crystal	case	method	remark	result
substitutional Al on the Si sublattice at the (211) twin boundary in C11b MoSi<sub>2</sub>	most favorable segregation site, 1 solute per 0.85 nm²	r²SCAN	-	nearest Si neighbor distance of the Al solute 2.55 Å; nearest Mo neighbor distance of the Al solute 2.69 Å; Bader charge on the Al solute atom 1.85 e; site volume of the Al solute from Voronoi tessellation 15.5 Å^3
Al in place of Si at the MoSi<sub>2</sub>(110) (tetragonal) / TiN(111) (Ti-terminated) coincidence interface	solute at its lowest-energy site, one per 0.71 nm², with TiN strained 0.9% and 0.6% to fit a 4:9 surface-cell match at 0.1° rotation	r²SCAN	an idealized interface, with no sites tried inside the TiN	nearest Si neighbor distance of the Al solute 2.59 Å; nearest Mo neighbor distance of the Al solute 2.64 Å; nearest Ti neighbor distance of the Al solute 2.75 Å; nearest N neighbor distance of the Al solute 3.52 Å; Bader charge on the Al solute atom 1.43 e; Hirshfeld-partitioned magnetic moment of solute Al 0.00 μB